Simulation summary

We ran transition-state theory on rev-vdW-DF2//r²SCAN+rVV10 on the reaction [C5H7O2]* + Ru(tmm)(CO)3 → [C5H7O2]Ru(tmm)(CO)2* + CO (Ru(tmm)(CO)3 = tricarbonyl(trimethylenemethane)ruthenium) at a full inhibitor layer of acetylacetone (enol) (bound by Hacac + OH* → C5H7O2* + H2O; 3.0 per nm²), less one molecule per cell, on hydroxylated m-ZrO$_2$(-111) surface (4.5 bridging OH/nm²) (1.33 nm² supercell, gas pressure 10 Pa) (remark: not checked against measurements; from a constrained structure, not a true saddle; the reference layer relaxed to a lower form; with estimated vibrations) and found that its decadic logarithm of the rate coefficient in s⁻¹ for reaction out of the adsorbed state at 250 °C is -10.0.
We ran rev-vdW-DF2 on the band of the bend of OH bonded to Si (mixed with the Si-O stretch of OH bonded to Si; motion of the slab's own bonds; the higher in wavenumber of 2 such; one mode per cell) on dried amorphous SiO2, with strained, exposed Si and 1.4 free OH per nm² (1.5 nm² cell) (remark: such values missed their lab check in r2SCAN+rVV10; one small patch, and a learned potential made the glass) and found that its harmonic normal-mode frequency is 851 1/cm.
When an O atom (bonded to 2 Ga and 1 Zn; 2.74 Å from the defect) at interstitial H (charge -1; as H on metal; nearest metals Zn at 1.7 Å, Zn at 1.8 Å, Zn at 2.9 Å, In at 3.0 Å and Ga at 3.6 Å) in reduced-density amorphous InGaZnO$_4$ (ρ = 5.24 g cm⁻³) is calculated with LAK on r²SCAN geometries (remark: such values missed their lab check; a learned potential made the glass; usually not the lowest form at this charge; includes a lasting rearrangement of the glass), the ¹⁷O quadrupolar coupling constant C_Q is 5.31 MHz.
When gaseous InMe(NMe2)2⁻ (doublet, anion of: bis(dimethylamido)(methyl)indium) is calculated with ωB97X-D3(BJ), the net Hirshfeld charge on the In atom is 0.23 e, the methyl ligand charge (Hirshfeld) is -0.32 e, the Hirshfeld group charge per coordinated dimethylamide is -0.46 e, the unpaired spin population on indium from Hirshfeld analysis is 0.66, the Hirshfeld spin population on CH₃ is 0.11 and the integrated Hirshfeld spin density on each dimethylamido ligand is 0.12.